Simulation summary

gaseous Zn(acac), name: (acetylacetonato)zinc | G0W0@ωB97X-D3(BJ)//ωB97X-D3(BJ) (remark: not checked against measurements) | EB of occupied level 13 (numbered from the HOMO, degenerate levels grouped): 15.5 eV | EB of occupied level 14 (numbered from the HOMO, degenerate levels grouped): 16.1 eV | EB of occupied level 15 (numbered from the HOMO, degenerate levels grouped): 16.5 eV | EB of occupied level 16 (numbered from the HOMO, degenerate levels grouped): 16.7 eV | EB of occupied level 17 (numbered from the HOMO, degenerate levels grouped): 16.7 eV | EB of occupied level 18 (numbered from the HOMO, degenerate levels grouped): 16.7 eV